Within HSE, TiRuCoAl (space group Pmmm) is found to have a lowest optical phonon at the zone centre (negative if imaginary) of 220.8 cm⁻¹.